r2SCAN gives zinc aluminate spinel a cohesive energy per atom of 5.75 eV per atom.
r2SCAN predicts that cubic europium titanate has a cohesive energy per atom of 6.53 eV per atom.
r2SCAN predicts that β1-trinickel silicide has a cohesive energy per atom of 5.09 eV per atom.
r2SCAN gives B2 ScRh (space group Pm-3m, no. 221) a cohesive energy per atom of 5.80 eV per atom.
r2SCAN gives cubic KB6 (potassium hexaboride) (space group Pm-3m, no. 221) a cohesive energy per atom of 5.51 eV per atom.
r2SCAN predicts that farringtonite Mg3(PO4)2 (space group P21/c) has a cohesive energy per atom of 5.51 eV per atom.
r²SCAN+rVV10 predicts that Fe3Si (space group Fm-3m) has a cohesive energy per atom of 5.12 eV per atom.
r²SCAN+rVV10 gives orthorhombic Cd2SnO4 (cadmium stannate) (space group Pbam, no. 55) a cohesive energy per atom of 4.12 eV per atom.